DFT results

[PBEsol] perovskite SrZrO3 with 1 Sr replaced by Mg in a supercell of 8 formula units, zero-stress equilibrium, Pm structure, pseudocubic a ≤ b ≤ c (remark: not checked against measurements; includes local shifts around the defects): average a-axis polar displacement of zirconium atoms = 0.031 Å, mean Zr polar displacement along the b axis = 0.000 Å, site-averaged Zr polar displacement δc = 0.067 Å